Simulation summary

## SnGaAgSiP4 (I-4, tetragonal)
DFT (r2SCAN) results
energy of formation: -0.2 eV/atom

## AgPt9CsGeSb2 (Amm2, orthorhombic)
DFT (r2SCAN) results
density: 13.51 g/cm³
energy above competing phases: 32 meV/atom
cohesive energy: 4.83 eV/atom
states at Fermi level: 0.47 per eV per atom

## GaHf2TaO8 (I-42m)
DFT (r2SCAN) results
energy of formation: -3.2 eV/atom

## Zr2Sc6N7 (Fm-3m, cubic)
DFT (r2SCAN) results
resistivity at 300 K of a square wire 8 nm wide in r2SCAN: 36.7 μΩ cm